First-principles data

* monoclinic magnesium niobium nitride Mg2NbN3 in C2/c, Va_N, at (0.16, 0.43, 0.07), Wyckoff 8f, defect E_form minimized over allowed chemical potentials: r2SCAN with HSE06 band edges (remark: further charges may be stable) ΔE_f(q = +3) with the Fermi energy at the VBM -1.71 eV, ΔE_f(q = +2) with the Fermi energy at the VBM -1.36 eV, ΔE_f(q = +1) with the Fermi energy at the VBM -0.43 eV
* monoclinic HfO2 in P21/c, In on Hf's site next to Nb on Hf's site: r²SCAN lowest energy found relative to the nearest-neighbour configuration for defects 4.54 Å apart in charge state 0 0.15 eV
* (001) tetragonal hafnium platinum indium antimonide Hf2Pt2InSb surface in I-42d, terminated by Hf2InSb over 2 Pt, from the bulk band edges: r²SCAN EA 3.38 eV
* rhombohedral CdIn4P4Se in R3m, vanadium-on-In substitution, 3a (0, 0, 0.8), allowed μ_i giving the lowest defect ΔH_f: r2SCAN+rVV10 with HSE06 band edges defect formation energy with E_F halfway between the VBM and CBM 1.53 eV
* (001) orthorhombic barium aluminum oxide Ba2Al6O11 surface in Pnnm, terminated by AlO2 (out of AlO4) over Ba4Al2O6, from the bulk band edges: HSE ionization potential 6.07 eV
* (10-11) trigonal calcium beryllium arsenide CaBe2As2 surface in P-3m1, terminated by Be over As, from the bulk band edges: r²SCAN EA 2.76 eV
* wurtzite gallium nitride in P63mc, nearest-neighbor Sc_Ga–Be_Ga pair: HSE binding energy E_b for Be_Ga× + Sc_Ga× → (Be_Ga-Sc_Ga)× (energy cost of separating the pair) 0.13 eV, binding energy E_b for Be_Ga′ + Sc_Ga× → (Be_Ga-Sc_Ga)′ (energy cost of separating the pair) 0.07 eV
* orthorhombic cadmium beryllium sulfide CdBeS2 in Pna21, Al_Be, in the growth limit that most favours this defect: r2SCAN with HSE06 band edges (remark: further charges may be stable) defect formation energy with E_F halfway between the VBM and CBM -0.29 eV
* monoclinic Ag2SeO3 (silver selenite) in P21/c, Va_O, atomic position 4e: 0.31, 0.22, 0.81: r2SCAN with HSE06 band edges (remark: further charges may be stable; From another starting structure this defect rearranged the whole cell, so a lower form exists, its energies are upper limits, and its levels may be wrong) number of unpaired electrons per defect of charge +2 0.00, number of unpaired electrons per defect of charge +1 1, number of unpaired electrons per defect of charge 0 0.00
* (01-11) trigonal Sr3MnSi2O8 surface in P-3m1, terminated by half a plane of Sr over O: r2SCAN+U local magnetic moment of the topmost Mn atoms 4.08 Bohr magnetons
* monoclinic Li3SbO4 (lithium orthoantimonate) in P2/c, Si_Sb: r2SCAN with HSE06 band edges (1+/0) thermodynamic transition level above the valence band edge 1.31 eV, (1+/0) thermodynamic transition level below the conduction band edge 3.84 eV, (0/1-) thermodynamic transition level above the valence band edge 1.70 eV, (0/1-) thermodynamic transition level below the conduction band edge 3.45 eV
* (010) monoclinic Nb6C5 surface, terminated by half a plane of Nb2C over 2 C: r²SCAN electron work function 3.33 eV
* orthorhombic FeNi3 intermetallic in Pmmn, one iron and one nickel atom with their lattice sites swapped, charge: 0: r²SCAN formation energy of a pair of neighbouring anti-site defects 0.59 eV
* cubic zirconium(IV) nitride, S_N: r2SCAN with HSE06 band edges (1+/0) thermodynamic transition level above the valence band edge 1.56 eV, (1+/0) thermodynamic transition level below the conduction band edge 0.00 eV
* MoTe3 in P21/c: r2SCAN+rVV10 calculated monolayer energy gap 0.22 eV, calculated minimum direct band gap of the monolayer 0.23 eV, calculated monolayer band gap with spin-orbit coupling 0.18 eV
* Cr2GeTe6 in P-31m: r2SCAN+rVV10 energy of exfoliation 29.0 meV Å⁻², energy cost per atom of exfoliating a layer 137 meV/atom, exfoliation energy E_exf with the layer frozen at its bulk geometry 41.7 meV Å⁻², N(E_F) of the monolayer 0.38 per eV per atom, monolayer WF 5.42 eV
* YInO3 in Pnma, (100) surface, ending in 2 O over YO, from the bulk band edges: r²SCAN EA 2.81 eV
* Ba3Lu2O7 in I4/mmm, (105) surface, ending in O (out of 5 O) over Ba: r²SCAN electron work function 3.21 eV
* monoclinic barium chromium niobium sulfide Ba2CrNbS6 in C2/m, Ba vacancy (Va_Ba) diffusion, ion charge: 2, path: the easiest: r2SCAN on a learned potential's paths migration energy ΔE_m 1.81 eV
* (20-1) monoclinic Ba2SrTeO6 surface in C2/m, terminated by half a plane of Sr over BaO2, from the bulk band edges: r²SCAN ionization potential 3.29 eV
* cubic Mg3N2 (magnesium nitride) in Ia-3, Li_i: r2SCAN with HSE06 band edges (1+/0) thermodynamic transition level above the valence band edge 2.72 eV, (1+/0) thermodynamic transition level below the conduction band edge 0.03 eV
* SrNb8O14 in Pbam, neutral O vacancy, site 4h at 0.23 0.68 0.5, O-rich: r²SCAN formation energy without structural relaxation 5.41 eV, change in total magnetization 0.0 Bohr magnetons
* GaTeSe (Se content 50%) in P63/mmc, randomly substituted solid solution: r2SCAN+rVV10 mixing enthalpy 15.4 meV/atom, ΔH_mix/[x(1 − x)] 0.123 eV per shared site, density 5.18 g/cm³, relative excess volume V^E/V_Vegard 1.1 %
* YSc3O in P21/c, (100) surface, ending in Y over Sc: r²SCAN electron work function 2.85 eV